Computed values

Sn<sub>2</sub>S<sub>3</sub> (C2/m) by OFR2 -> density of states within about 0.4 eV of the Fermi level 0.327 states/eV per atom
ilmenite-type VCuO<sub>3</sub> (R-3), Sr<sub>V</sub> center, 1 in every 8 substituted by r2SCAN -> net spin moment of the cell 3 μB, largest spin moment on one atom 0.448 μB
ZrRu2Si2 (I4/mmm), (100) surface, 8.1 Å film by r2SCAN -> work function 4.76 eV
CrMoNb<sub>6</sub> (I4/mmm), (100) facet, 9.0 Å thick layer by r2SCAN (remark: doubtful: the cells may be in different spin or electronic states, so their differences needn't come from the stated change) -> surface energy 2.39 J/m²
Cu3Au-type Ni<sub>3</sub>Pt, Sc<sub>Pt</sub> center, 1 in every 8 substituted by MACE-MPA-0 (machine-learned potential) -> substitution energy -0.95 eV
WRb<sub>3</sub>O<sub>3</sub>F<sub>3</sub> (R3), N<sub>O</sub> center, 1 in every 9 substituted by HSE06 -> lattice constant a 6.540 Å, lattice constant c 15.98 Å, mean distance from the doped site to its nearest neighbour 1.847 Å, change in volume per atom 0.899 %
Sn<sub>4</sub>VS<sub>5</sub>Se<sub>5</sub> (P3m1), neutral v<sub>Sn</sub> center (site 3 of 4), cell size N<sub>atoms</sub> = 45 by HSE06+D3(BJ) -> density of states within about 0.4 eV of the Fermi level 0.155 states/eV per atom, spin polarisation near the Fermi level -14.61 %, net spin moment of the cell 7.367 μB
Fe<sub>8</sub>NbMg<sub>3</sub> (Cm) by HSEsol -> density of states within about 0.4 eV of the Fermi level 0.513 states/eV per atom, spin polarisation near the Fermi level -34.88 %, largest spin moment on one atom 2.969 μB
Ir<sub>3</sub>Ta<sub>2</sub>Mg<sub>2</sub> (R-3m), neutral Ta<sub>Mg</sub> center, cell size N<sub>atoms</sub> = 28 by TASK -> density of states within about 0.4 eV of the Fermi level 0.284 states/eV per atom
MnOF<sub>2</sub> (P2<sub>1</sub>/c), (010) facet, 4.9 Å thick layer by HSE06 -> ionization energy 7.07 eV
GeS<sub>2</sub> (I-42d), Au<sub>Ge</sub> center, 1 in every 10 substituted by DSH -> net spin moment of the cell 1 μB
Al<sub>5</sub>CuNi<sub>4</sub> (P4/mmm), (101) facet, 8.5 Å thick layer by optB88-vdW (remark: doubtful: it includes the strain energy of another functional's geometry) -> surface energy 2.28 J/m²
PbHg<sub>2</sub>Mg<sub>2</sub>Ge<sub>3</sub>As<sub>8</sub> (C2) by LDA (remark: doubtful: it includes the strain energy of another functional's geometry) -> formation energy -0.09 eV per atom
Zn<sub>4</sub>Ir<sub>2</sub>Ca (I4/mmm) by LDA -> density of states within about 0.2 eV of the Fermi level 0.490 states/eV per atom
BiMnSe<sub>2</sub>Br (Pnma), (001) facet, 12.7 Å thick layer by r2SCAN+rVV10 (remark: not the ground state) -> magnetic moment 1.00 μB per atom
CdSc<sub>26</sub>N<sub>27</sub> (Fm-3m) by HSE06 -> density of states within about 0.4 eV of the Fermi level 0.119 states/eV per atom
VZr<sub>2</sub>Te<sub>6</sub>, neutral v<sub>Te</sub> center (next to 2 V and 1 Zr) in a sheet, cell size N<sub>atoms</sub> = 27 by HISS (remark: doubtful) -> net spin moment of the cell 7.451 μB
ordered Cd<sub>0.5</sub>Zn<sub>0.5</sub>S (P-4m2), neutral S<sub>i</sub> center, cell size N<sub>atoms</sub> = 32 by r2SCAN -> largest shift of a host atom 1.104 Å
Mg3WN4 (Pmn21), Ta substituting for W, 1 in 4 by HSE06 -> calculated widest gap near the Fermi level 4.030 eV, calculated gap between filled and empty levels 0.456 eV, net spin moment of the cell 1 μB, largest spin moment on one atom 0.234 μB
Pt<sub>4</sub>ZrHfSc<sub>2</sub>La<sub>2</sub> (C222) by HSE06 -> bulk modulus 112 GPa
Ba2ThAg2Se5 (barium thorium silver selenide) (C2/m), (010) surface, 6.5 Å film by PBEsol -> surface energy 0.77 J/m²
PbCdRb<sub>2</sub> (Cmcm) by PBEsol+D3(BJ) (remark: doubtful: it includes the strain energy of another functional's geometry) -> formation energy -0.10 eV per atom
ordered HfTe<sub>0.25</sub>Se<sub>0.75</sub> (C2) by PET-OMat-S (machine-learned potential) -> transverse speed of sound in a polycrystal 2.516 km/s, elastic Debye temperature 304.1 K
AgFeKF<sub>6</sub> (C2), (100) facet, 8.8 Å thick layer by PBEsol (remark: doubtful: the cells may be in different spin or electronic states, so their differences needn't come from the stated change) -> electron affinity 6.54 eV
PtLi<sub>2</sub>H<sub>6</sub> (Fm-3m), (111) facet, 3.8 Å thick layer by PBEsol -> electron affinity 2.52 eV
HgRbCsTe (F-43m), neutral Cs<sub>Rb</sub> center, supercell size: 32 atoms, reference: pure elements by SevenNet-l3i5 (machine-learned potential) -> formation energy -0.03 eV
TaGaBa<sub>4</sub>O<sub>8</sub> (Cmmm), Rb<sub>Ba</sub> center (site 1 of 2), with 25% rubidium by HISS -> calculated widest gap near the Fermi level 2.531 eV, calculated gap between filled and empty levels 2.451 eV, net spin moment of the cell 1 μB, largest spin moment on one atom 0.880 μB
TiSiC<sub>2</sub> (P3m1), (11-20) facet, 8.1 Å thick layer by PBEsol -> electron affinity 3.40 eV
Sc5IrZn4 (P4/mmm) by HSE06 -> density of states within about 0.2 eV of the Fermi level 0.507 states/eV per atom
InGaAlSb3 (Pm), Zn substituting for Al (site 2 of 2), 1 in 4 by r2SCAN -> substitution energy 0.53 eV
TaTiSb (I4/mmm), (100) facet, 4.0 Å thick layer by r2SCAN+SOC -> work function 4.23 eV
monoclinic NbAlO<sub>4</sub> (C2/m), (001) facet, 6.2 Å thick layer by PBEsol -> calculated band gap 3.75 eV